crystal, system, method, remark, result
"SiO₂(101) (α-cristobalite, single SiOH: 4.9 nm⁻²)", "C atom (in C7H9O3Ru; bonded to 3 C and Ru) of the adsorbed product of the step O-Ru(EtCp)* + O3 → O-Ru(EtCpO3)* (earlier: Ru(EtCp)(dmpd) binds at O-H and loses dmpd as Hdmpd; dmpd = 2,4-dimethylpentadienyl), 0.61 nm⁻² coverage", r2SCAN ΔSCF on r2SCAN+rVV10 geometries, "its lab check passed, but had no case like this; the product may have lower forms", BE(C 1s) relative to E_vac of the surface prior to adsorption (single-line experimental calibration) 290.18 eV
amorphous oxide of In and Ga in the atomic ratio 3:1, "O atom (bonded to 2 In and 1 Ga at 1.87 to 2.18 Å), non-defective cell, melt-quench realization 5", r2SCAN with semicore states, such values missed their lab check; a learned potential made the glass, electric quadrupole coupling constant C_Q of the O-17 nucleus 4.78 MHz
"CO adsorbed on fluorinated monoclinic ZrO2(001), with 7.5 bridging F per nm²", "coverage 0.93 per nm², intact", r2SCAN+rVV10, -, shortest C(adsorbate)-Zr(surface) bond length 2.58 Å; largest C-O bond length change upon adsorption -0.005 Å
pristine Mo(110) slab, "band of the rock of CH3 bonded to C (mixed with the bend of CH bonded to two C and N; C-C stretch of CH3 bonded to C; the 2nd highest in wavenumber of 8 such; 4 modes per cell) at the reacting site after the step SiH3(NiPr2) → SiH3* + NiPr2*, in-plane cell area of 1.1 nm²", GGA-PBEsol, such values missed their lab check in r2SCAN+rVV10; the product may have lower forms, intensity-weighted average harmonic wavenumber 1072 1/cm
pristine m-HfO₂(1̄11) surface, "band of the Si-O stretch of O bonded to two Hf and Si (mixed with the symmetric N-C stretch of CH3 bonded to N; one mode per cell) at the reacting site after the step SiMe2(NMe2)2 → SiMe2(NMe2)* + NMe2*, in-plane cell area of 1.3 nm²", GGA-PBEsol, such values missed their lab check in r2SCAN+rVV10; the product may have lower forms, harmonic vibrational frequency 951 1/cm
amorphous oxide of In and Zn in the atomic ratio 1:2, "O atom (neighbours Zn at 1.96 Å (which has 4 O), In at 2.15 Å (5 O), In at 2.15 Å (4 O), Zn at 2.21 Å (5 O); 2.2 Å from the defect) at an O vacancy (charge +2; the missing O was bonded to 1 In and 3 Zn; nearest metals Zn at 2.0 Å, Zn at 2.1 Å, Zn at 2.5 Å, In at 2.8 Å and In at 2.9 Å)", LAK on r2SCAN geometries, such values missed their lab check; a learned potential made the glass; includes a lasting rearrangement of the glass, electric quadrupole coupling constant C_Q of the O-17 nucleus 3.04 MHz; η (EFG) 0.54
reaction Al(CH₃)₂Cl* + RuF₅* → Al(CH₃)₂ClF* + RuF₄* on the Al/Ru-terminated RuAl(110) surface, -, harmonic transition-state theory on optB88-vdW//rev-vdW-DF2, "the same calculation in rev-vdW-DF2 missed its lab check on barriers; the path may rise further; only an estimate, as no saddle converged; further bonds break past the saddle", base-10 logarithm of the per-site forward rate constant in s⁻¹ at 200 °C and unit coverages 8.2; base-10 logarithm of the per-site forward rate constant in s⁻¹ at 300 °C and unit coverages 8.8; base-10 logarithm of the per-site forward rate constant in s⁻¹ at 400 °C and unit coverages 9.2
reaction CoCp(CO)2(g) + 2/3 Si3H8(g) → CoSi2(s) + CpH(g) + 2 CO(g) + 13/6 H2(g), -, ωB97M-V with measured sublimation enthalpies and rev-vdW-DF2's formation energy of the solid, this method missed its lab check, ΔrH(298 K) -2.05 eV